DFT results

According to DD-PBE0, interstitial hydrogen in amorphous indium gallium oxide (In:Ga = 1:2) (mean over sites) (remark: a learned potential made the glass; not checked against measurements) has a lowest single-hop barrier, charge +1, proton hopping to another O of 0.78 eV.